Calculated properties

- MoP(10-10)/TiTe2(0001): r²SCAN+rVV10 work of separation per unit area 0.397 J/m2, shortest film–substrate distance 3.09 Å, Φ(MoP) − Φ(TiTe2) 0.408 eV
- Pd2Ge(11-21)/Pd2Si(11-21): r²SCAN+rVV10 work of separation per unit area 3.12 J/m2, shortest film–substrate distance 2.39 Å, Φ(Pd2Ge) − Φ(Pd2Si) -0.148 eV
- TiB2(0001)/CaMoO4(101): r²SCAN+rVV10 shortest film–substrate distance 2.01 Å, interface dipole Δ 2.37 eV
- Ir(001) deposited on Sb2O3(100): r²SCAN+rVV10 vertical distance across the interface 2.03 Å